DFT results

formula	space group	case	theory	result
Pb2GeMgTe4	Cmmm	-	DFT-HSE06	calculated smallest direct gap 1.053 eV
Au6Sn5	C2/m	-	HSEsol	average DOS within approximately ±0.4 eV of the Fermi level 0.330 states/eV per atom
ordered CsRbAuP0.5As0.5	Pm	-	DFT-PBEsol	ΔHf -0.5 eV/atom
BiHBrI	P3m1	-	r2SCAN+D3(BJ)	ΔHf -0.4 eV/atom
Ta2Zn2C	R-3m	-	DFT-r2SCAN	stiffness matrix element C33 218.7 GPa; stiffness matrix element C44 20.22 GPa; Poisson's ratio (Hill) 0.385; polycrystalline longitudinal elastic wave velocity vl 4.072 km/s; polycrystalline shear wave velocity 1.760 km/s; elastic Debye temperature θD 242.5 K
ordered CsAl0.5Ga0.5C2O6	P-1	+1% uniaxial deformation along [100]	DFT-HSE06	calculated E_gap 6.1 eV
La3CuPbS7	P6_3	-	M05-2X	calculated E_gap 4.1 eV
TaW4Co4	I4/mmm	-	r2SCAN+rVV10	ΔHf 0.3 eV/atom
Sc2Zn5Ga	Amm2	-	DFT-PBEsol	ΔHf -0.4 eV/atom
FeIr6Cu	P4/mmm	-	DFT-PBEsol	average DOS within approximately ±0.2 eV of the Fermi level 1.390 states/eV per atom; spin polarization around the Fermi energy 19.15 %; largest atomic spin magnetic moment 2.103 μB; atomic orbital magnetic moment (most magnetic element) 0.113 μB; Voigt–Reuss–Hill shear modulus 163.7 GPa; Hill Young's modulus EH 396.6 GPa
Nd2InNO3	I4mm	-	MACE-MPA-0 (machine-learned potential)	mean atomic volume 16 Å³ per atom
H8Ni3P2O12	P2_1/c	-	PBEsol+U	net spin moment 0.2 μB per atom